| Crystal | Space group | System | Theory | Electron-phonon resistivity at 77 K in the Ziman approximation [μΩ-cm] |
|---|---|---|---|---|
| TaVW | Imma | - | the Boltzmann equation for a metal (r²SCAN, scaled by Ziman's formula, with PBEsol's spin-orbit correction) | 1.69 |
| L12 LiAu3 | - | - | the Boltzmann equation for a metal (r²SCAN, scaled by Ziman's formula, with PBEsol's spin-orbit correction) | 2.01 |
| ordered Hf0.5Zr2.5Si2 | P4/m | - | the Boltzmann equation for a metal (r²SCAN, scaled by Ziman's formula, with PBEsol's spin-orbit correction) | 4.94 |
| YZrPt6 | Fm-3m | spin-orbit: if heavy | the Boltzmann equation for a metal (r²SCAN, scaled by Ziman's formula, with PBEsol's spin-orbit correction) | 2.98 |